a dielectric-dependent hybrid+SOC predicts that the BaSnO3/SrHfO3 heterojunction, pseudomorphic on NdScO3(001) has a valence band offset of the first layer with respect to the second layer of -0.174 eV, a computed band gap of the first layer of 3.632 eV and a computed band gap of the second layer of 6.321 eV.
HSE06+SOC predicts that the Zn0.4375Cd0.375Mg0.1875Se/InP heterojunction, pseudomorphic on InP(110) has a valence band offset of the first layer with respect to the second layer of -0.576 eV, a computed band gap of the first layer of 2.057 eV and a computed band gap of the second layer of 1.384 eV.
HSE06+SOC gives the SiGe (Ge fraction 0.90625)/InAlP (In fraction 0.4375) heterojunction, pseudomorphic on Ge(110) a valence band offset of the first layer with respect to the second layer of 1.345 eV, a computed band gap of the first layer of 0.749 eV and a computed band gap of the second layer of 2.196 eV.
HSE06+SOC gives the AlGaN (Al fraction 0.625)/InGaN (In fraction 0.25) heterojunction, pseudomorphic on GaN(0001) (remark: this method failed a lab check: barrier for holes) a valence band offset of the first layer with respect to the second layer of -0.642 eV.